First-principles data

hexagonal boron phosphide (BP) in P63mc, (10-10)-oriented surface by r2SCAN+rVV10 → surface formation energy 2.16 J/m2
hexagonal Ga2 Hg1 S2 in P-6m2 by HSE → computed Eg 1.56 eV
trigonal B10 S2 Sc7 in P-31m by r²SCAN → density ρ 3.47 g/cm3, energy above the convex hull of competing phases 122 meV/atom, atomization energy per atom 6.09 eV/atom, density of states at the Fermi level 0.27 per eV per atom
monoclinic tricalcium tungstate (Ca3WO6) in P21/c by r²SCAN → density ρ 5.18 g/cm3, atomization energy per atom 6.19 eV/atom